Q: What does r2SCAN+rVV10 give for cubic bismuth germanate (100) on monoclinic bismuth vanadate (010)?
A: The work of separation is 0.814 J/m2, the shortest interfacial contact distance is 1.78 Å and the interface dipole barrier is -0.355 eV.

Task: estimate the r2SCAN+rVV10 result for tetragonal AlGaAs2(100) [zincblende (110)] on cubic germanium(110).
Answer: work of separation 2.14 J/m2, shortest interfacial contact distance 2.47 Å and interface dipole barrier -0.288 eV

Task: estimate the r2SCAN+rVV10 result for hexagonal ruthenium(10-10) on cubic gallium phosphide (100) (remark: this method failed a lab check: work of separation).
Answer: work of separation 3.43 J/m2

Q: What does r2SCAN+rVV10 give for tetragonal copper aluminum disulfide (103) on orthorhombic disilicon dinitride oxide (110)?
A: The work of separation is 1.68 J/m2, the shortest interfacial contact distance is 1.79 Å and the interface dipole barrier is 0.859 eV.